formula; functional; W_sep [J/m^2]; smallest cross-interface atomic separation [Å]; interfacial dipole shift [eV]
cubic BaO(100)/sodalite-type Ca₄Al₆O₁₃(100); r²SCAN+rVV10; 1.29; 1.76; -0.447